Computed values

TASK on r2SCAN geometries predicts that MgZnO2:H (space group Pmc2₁) with H substituting 6.25% of O, [H_O] = 2.6×10²¹ cm⁻³ (ordered alloy, periodic array of neutral dopants, site beside 2 Mg and 2 Zn, at the undoped r2SCAN lattice, site symmetry m, no spin-orbit coupling) (remark: not checked against measurements; another form is close in energy, and other methods may prefer it) has a free electrons per dopant of 1.

LAK on r2SCAN geometries gives chlorine-doped Zn2SnO4 (P4122) with Cl substituting on 1.56% of O sites (7.7×10²⁰ cm⁻³) (periodic array of neutral dopants, site beside 3 Zn and 1 Sn, at the undoped r2SCAN lattice, no spin-orbit coupling) (remark: not checked against measurements) a free electrons per dopant of 1.